{"compound": "(10-10) Y3NiAl3Ge2 surface", "space_group": "P-62m, #189", "system": "11.9 Å film", "method": "optB86b-vdW", "E_vac − E_F [eV]": 3.24}
{"compound": "hexagonal germanium oxide", "system": "point defect Pd_Ge, 1 in 9", "method": "r2SCAN+rVV10", "net spin magnetic moment per cell [Bohr magnetons]": 2, "maximum local spin moment [Bohr magnetons]": 0.885}
{"compound": "(1 0 0) CuSn4 surface", "space_group": "P4/nbm, #125", "system": "12.6 Å film", "method": "HSEsol+SOC", "remark": "doubtful: the cells may differ in a second way, such as a distortion that only some of them made, so their differences needn't come from the stated change", "average DOS within approximately ±0.2 eV of the Fermi level [states/eV per atom]": 0.358}
{"compound": "(0 1 0) BaSr4Ca8 surface", "space_group": "C2/m, #12", "system": "8.5 Å film", "method": "GGA-PBEsol", "γ_surf [J m-2]": 0.44}
{"compound": "RbCrSe2", "space_group": "P-3m1", "method": "SevenNet-0 (machine-learned potential)", "remark": "without LO-TO splitting", "maximum zone-center phonon frequency (no LO-TO splitting) [cm^-1]": 227}
{"compound": "ReO3-type scandium trifluoride", "system": "point defect Br_F, 1 in 24", "method": "HSE", "computed largest energy gap near the Fermi level [eV]": 5.898, "computed highest occupied to lowest unoccupied eigenvalue gap [eV]": 5.898}
{"compound": "bixbyite indium sesquioxide", "system": "point defect Re_In (site 1 of 2), 1 in 16", "method": "r²SCAN", "remark": "doubtful: the moment doesn't fit the electron count, so bands are partly filled on this k-mesh", "net spin magnetic moment per cell [Bohr magnetons]": 2.963, "maximum local spin moment [Bohr magnetons]": 2.497}
{"compound": "K4Ag2Au2SeS3", "space_group": "Imm2", "method": "GGA-PBEsol", "remark": "doubtful: the gap is so narrow that the bands may be crossed or inverted", "computed E_gap [eV]": 0.14}
{"compound": "PtAgCu5Al", "space_group": "R3m", "system": "(11-20) surface, 10.4 Å film", "method": "GGA-PBEsol", "E_vac − E_F [eV]": 4.88}
{"compound": "AsP", "system": "point defect Si_As in a sheet, 1 in 24", "method": "r²SCAN", "lattice constant a [Å]": 3.436, "b lattice parameter [Å]": 5.937, "geometric thickness (center to center of the outermost atoms) [Å]": 1.609, "avg. dopant–NN distance (3 neighbors) [Å]": 2.307, "relative variation of the area per atom [%]": 0.210}
{"compound": "TaPt", "space_group": "P4/nmm", "system": "Co substituting for Pt, 1 in 16", "method": "r²SCAN", "substitutional energy [eV]": 1.48}
{"compound": "LiAl2In3S4Se4", "space_group": "P-4, #81", "method": "PBEsol0", "computed E_gap [eV]": 3.06}
{"compound": "Hg5S2Te3", "space_group": "I-4m2", "method": "PET-OMAD-S+D3(BJ) (machine-learned potential)", "remark": "without LO-TO splitting", "maximum zone-center phonon frequency (no LO-TO splitting) [cm^-1]": 232}
{"compound": "TaFe4Cd", "space_group": "F-43m, #216", "method": "AM05", "magnetization M [μB per atom]": 0.99}
{"compound": "Pb2FeTaO6", "space_group": "I4/m", "system": "(100) surface, 8.4 Å film", "method": "r²SCAN", "remark": "not the ground state", "magnetization M [μB per atom]": 0.50}
{"compound": "In2GaP2Sb", "space_group": "I-4m2", "system": "(100) surface, 10.5 Å film", "method": "LDA", "E_vac − E_VBM [eV]": 4.69}
{"compound": "(1 0 0) VWRu surface", "space_group": "P4/nmm, #129", "system": "4.5 Å film", "method": "r²SCAN", "remark": "doubtful", "mean NN distance [Å]": 2.447, "slab thickness between the outermost nuclei [Å]": 3.563, "minimum distance between any two atoms [Å]": 2.378}
{"compound": "FeTi2Si2", "space_group": "C2/m, #12", "method": "mBEEF", "remark": "doubtful: it includes the strain energy of another functional's geometry", "heat of formation [eV/atom]": -0.64}
{"compound": "(1 0 0) Cs2TlSb surface", "space_group": "Imm2, #44", "system": "11.5 Å film", "method": "r2SCAN+D3(BJ)-ATM+SOC", "CBM depth below vacuum [eV]": 1.77}
{"compound": "BaPbHf2O6", "space_group": "Amm2, #38", "system": "point defect Nb_Hf, 1 in 6", "method": "vdW-DF3-opt2", "remark": "doubtful: it includes the strain energy of another functional's geometry", "substitutional energy [eV]": 3.34}
{"compound": "NbMo", "space_group": "Fd-3m", "system": "(311) surface, 7.7 Å film", "method": "optB88-vdW", "E_vac − E_F [eV]": 4.13}
{"compound": "Na4AuCoO5", "space_group": "Cmcm, #63", "system": "point defect V_Au^0, 44-atom cell", "method": "r²SCAN", "remark": "doubtful", "net spin magnetic moment per cell [Bohr magnetons]": 17}
{"compound": "InCdTiCl6", "space_group": "P312, #149", "system": "point defect In_i^0, 27-atom cell, from the pure elements", "method": "LDA", "remark": "doubtful: it includes the strain energy of another functional's geometry", "defect formation energy [eV]": 0.73}
{"compound": "(11-20) HgZn3S4 surface", "space_group": "P3m1, #156", "system": "9.6 Å film", "method": "r²SCAN", "CBM depth below vacuum [eV]": 4.05}
{"compound": "(11-20) Cd2Zn3S2Se3 surface", "space_group": "R3m, #160", "system": "8.0 Å film", "method": "HSE", "mean NN distance [Å]": 2.400, "slab thickness between the outermost nuclei [Å]": 7.018, "minimum distance between any two atoms [Å]": 2.274}
{"compound": "(0 0 1) YZr2N3 surface", "space_group": "I4/mmm, #139", "system": "7.0 Å film", "method": "optB86b-vdW", "computed E_gap [eV]": 0.00}
{"compound": "(1 0 1) TiAu2 surface", "space_group": "I4/mmm, #139", "system": "6.3 Å film", "method": "r2SCAN+D3(BJ)-ATM", "E_vac − E_F [eV]": 4.74}
{"compound": "Pb2SnS3", "space_group": "Immm, #71", "method": "GGA-PBEsol", "volume per atom [Å3/atom]": 25.1}
{"compound": "(1 0 1) Hf2Ti4In2C surface", "space_group": "I4/mmm, #139", "system": "19.6 Å film", "method": "PET-OMAD-S (machine-learned potential)", "γ_surf [J m-2]": 1.59}
{"compound": "ZrTi4NbN6", "space_group": "P2/m", "method": "PBEsol+DMFT", "largest persistent d-electron local moment in the paramagnet [Bohr magnetons]": 0.119, "maximum instantaneous local moment of a d shell [Bohr magnetons]": 1.601}
{"compound": "CuHgSeBr", "space_group": "Pmma, #51", "system": "point defect Sb_Hg (site 2 of 2), 1 in 8", "method": "AM05", "remark": "doubtful: the moment doesn't fit the electron count, so bands are partly filled on this k-mesh", "net spin magnetic moment per cell [Bohr magnetons]": 0.554, "maximum local spin moment [Bohr magnetons]": 0.172}
{"compound": "HgIn4As4Se", "space_group": "R3m", "system": "(11-20) surface, 8.6 Å film", "method": "GGA-PBEsol", "E_vac − E_VBM [eV]": 5.04}